Crystal & System & Theory & HOMO energy relative to the vacuum level on the atom's side [eV] & Lowest unoccupied eigenvalue aligned to the electrostatic vacuum potential on the atom's side [eV] \\
\hline
lone calcium atom on a free-standing one-layer 1H-WS$_2$ membrane with one vacant S column (two S atoms missing) & adsorption site, 79-atom periodic sheet & r2SCAN+rVV10 & -4.41 & -3.57 \\